Computed values

Calculations on MnVO₄ (space group Cmmm, No. 65) (+2% biaxial strain in the (001) plane, other dimensions held) with PET-OMat-S (machine-learned potential) yield an E_strain of 10.27 meV per atom and an average in-plane normal stress (+ tensile, − compressive) of 7.796 GPa.
Calculations on tantalum iridium telluride (space group Pmn2₁, No. 31) (-2% biaxial strain in the (001) plane) with r²SCAN+D3(BJ) yield a mean atomic volume of 26 A^3/atom.